DFT results

Ru (P63/mmc), adsorbed atomic S on the (0001) surface, unreconstructed, with the B step (close-packed, with a triangular microfacet), on the vicinal (01-19) surface with terraces 10.5 Å wide on average, between A and B steps in turn, one S per 8.1 Å of step, with S at the step, bonded to 1 Ru of the step's foot, 2 Ru of the terrace and 2 Ru of the step's edge by PBEsol → height above the unrelaxed step edge -0.35 Å, offset from the unrelaxed step edge towards the lower terrace 2.10 Å, shortest S-Ru distance 2.29 Å
Rh (Fm-3m), Mo impurity on the (111) surface, substitutional Mo in the Rh edge row of a close-packed step (type B, triangular microfacet), Mo–Mo spacing 8.0 Å along the step, unreconstructed vicinal (332) with 12.3 Å terraces by PBEsol → height above the unrelaxed step edge -0.16 Å, offset from the unrelaxed step edge towards the lower terrace -0.15 Å, shortest Mo-Rh distance 2.46 Å
N1 Ti1 (Fm-3m), atomic nitrogen adsorbed on the (100) surface, unreconstructed, with the step along [010], on the vicinal (501) surface with terraces 10.5 Å wide, one N per 8.4 Å of step, with N at the step, bonded to 1 N of the step's edge, 1 Ti of the step's edge and 1 Ti of the terrace by PBEsol → height above the unrelaxed step edge 1.18 Å, offset from the unrelaxed step edge towards the lower terrace -0.54 Å, shortest N-N distance 1.36 Å
W (Im-3m), solute Al on the (110) surface, unreconstructed, with the step along [1-11], on the vicinal (5 4 -1) surface with terraces 11.6 Å wide, one Al per 8.2 Å of step, with Al in place of a top-layer W atom at the step's foot by PBEsol → height above the unrelaxed step edge -2.08 Å, offset from the unrelaxed step edge towards the lower terrace 1.42 Å, shortest Al-W distance 2.73 Å